DFT results

YCBr (space group C2/m)
functional: rev-vdW-DF2
formation energy: -1.18 eV per atom

barium strontium chromium oxide Ba7Sr8CrO16 (space group C2/m)
functional: r2SCAN0
formation energy: -2.75 eV per atom

cesium tin selenide CsSnSe3 (space group P-1)
functional: r2SCAN+rVV10
formation energy: -0.82 eV per atom

InIrO4 (space group P2/c)
functional: r²SCAN
formation energy: -1.17 eV per atom

lithium strontium yttrium sulfide LiSrYS3 (space group C2/m)
functional: r²SCAN
formation energy: -2.24 eV per atom

niobium carbide Nb54C (space group P4/mmm), spin-restricted
functional: r²SCAN
formation energy: -0.02 eV per atom

intermetallic SrAuGa (space group P213)
functional: r2SCAN+rVV10
formation energy: -0.68 eV per atom

yttrium boride YB12 (space group Fm-3m)
functional: r2SCAN+rVV10
formation energy: -0.27 eV per atom

orthorhombic CaF2
functional: r²SCAN
formation energy: -4.21 eV per atom
experiment: CaF2 (Fm-3m): formation enthalpy -291.5 kcal/mol (298 K)

Sn8Ge15RuO48 (space group P1)
functional: r²SCAN
formation energy: -1.70 eV per atom

orthorhombic ZnSnN2 (space group Pna21)
functional: HSE06+D3
formation energy: -0.07 eV per atom

calcium platinum tin oxide Ca7PtSn16O32 (space group P1)
functional: r²SCAN
formation energy: -1.97 eV per atom

KC3O4N3 (space group P21/m)
functional: r²SCAN
formation energy: -0.50 eV per atom

K2Na4Fe2O5 (space group P42/mnm)
functional: r2SCAN+U
formation energy: -1.52 eV per atom

gold bromide AuBr3 (space group P21/c)
functional: r2SCAN+rVV10
formation energy: -0.17 eV per atom

intermetallic PtCuSn2 (space group P-3m1)
functional: r2SCAN+rVV10
formation energy: -0.34 eV per atom